TiZr2HfO8 [C222], -1.6% axial strain in the [001] direction by PBEsol0 => calculated band gap 5.35 eV